Formula; Space group; Case; Functional; Remark; Formation enthalpy [eV atom⁻¹]
potassium lanthanum titanium oxide (KLaTi₂O₆); P4/mmm; -; GGA-PBE; doubtful: it includes the strain energy of another functional's geometry; -3.0
strontium bismuth tantalum oxide (Sr₂BiTaO₆); P2₁/c; -; GGA-PBEsol; -; -2.5
gallium aluminum oxide (GaAl₃O₆); R3̄; R3̄ ordered phase, 12% dissimilar pairs; LDA; doubtful: it includes the strain energy of another functional's geometry; -3.1
Ni₂NH; P4̄m2; -; LDA; -; -0.1
intermetallic VSn₂; P6₂22; -; WC; doubtful: it includes the strain energy of another functional's geometry; 0.1
beryllium cadmium zinc selenide (Be₃Cd₂Zn₂Se₇); R3m; -; GGA-PBEsol; -; -0.6
tantalum platinum sulfide (TaPtS₄); P2/m; -; PBE+D3(BJ); -; -0.7
molybdenum iron iridium boride (MoFeIr₂B₂); Pmn2₁; -; GGA-PBEsol; -; -0.2